According to r2SCAN, K2Ti2O5 [C2/m] has a calculated EP at the smallest direct gap of 0.36 eV.